CHCCCH on Mo(321) / rev-vdW-DF2 (remark: this method missed its lab check) / chemisorption or physisorption energy (negative if bound) -5.70 eV / ΔE_form (ref. CH4(g) and H2(g)) 3.16 eV
gas-phase electron-impact dissociative ionization YI2 + e⁻ → I⁺ + YI + 2e⁻ / CCSD(T)//ωB97X-D3(BJ) (remark: not checked against measurements; includes a large, rough spin-orbit shift) / thermodynamic threshold energy at 0 K 13.68 eV
gas-phase reaction In(NMe2) → InH + MeN=CH2 / transition-state theory on ωB97M(2)//PBE0-D3(BJ) (remark: not checked against measurements; the saddle lies below the separated products) / log10 of the high-pressure-limit unimolecular rate constant k∞ in s⁻¹ at 200 °C -1.7 / log10 of the high-pressure-limit unimolecular rate constant k∞ in s⁻¹ at 300 °C 1.0 / log10 of the high-pressure-limit unimolecular rate constant k∞ in s⁻¹ at 400 °C 3.0
gaseous triethoxoantimony (Sb(OEt)3), Sb atom (bonded to 3 O), isolated molecule / HSE06 ΔSCF on r2SCAN+rVV10 geometries (remark: its lab check passed, but lacked some of these elements) / XPS chemical shift of Sb 3d5/2 vs. Sb bonded to 3 H in SbH3(g) 0.49 eV
antipolar Pbca Hf0.5Zr0.5O2 (010) slab in vacuum (6 cation layers), indexed on a 10.0 × 5.2 × 5.1 Å cell, Hf and Zr in alternate planes, with 5 H2O taken up on each face per 51 Å² cell / r2SCAN+rVV10 (remark: not checked against measurements; some molecules are loosely bound and turn easily; sensitive to the arrangement of H; the k-mesh can miss a band edge) / χ (from bulk CBM, face with higher E_vac) 1.58 eV / bulk-based EA of the surface with the lower E_vac 1.38 eV
TaF4(OH2)⁺ + F + 2e⁻ channel in electron ionization of gaseous TaF5(OH2) / r2SCAN-D4//ωB97X-D3(BJ) (remark: not checked against measurements) / thermodynamic threshold energy at 0 K 12.85 eV
surface species SiIN(C(CH3)(NCH3))(CH3) on Si-terminated NiSi2(111) / RPBE//rev-vdW-DF2 (remark: the same calculation in rev-vdW-DF2 missed its lab check) / formation energy with respect to gaseous CH4, NH3, SiH4, HI and H2 4.50 eV
hexagonal ruthenium (Ru) in #194, bound vacancy–hydrogen pair, H next to 3 Ru / r2SCAN / binding energy Eb between the vacancy and the H interstitial (zero-point vibrations omitted, positive if binding is favourable) 0.50 eV / Eb of interstitial H to the vacancy (with ZPE, Eb > 0 for attraction) 0.50 eV